Computed values

r2SCAN+rVV10 run on isolated V adatom on Cl-terminated Si(100)-(2×1) (one Cl per dimer atom) (remark: a lower site may have been missed) finished: distance to the nearest Cl atom (at the easiest hop's saddle) = 2.43 Å, height above the clean surface's outermost atom (at the easiest hop's saddle) = -0.53 Å, Bader charge (at the easiest hop's saddle) = 0.97 e, magnitude of its Hirshfeld spin moment (at the easiest hop's saddle) = 3.24 μB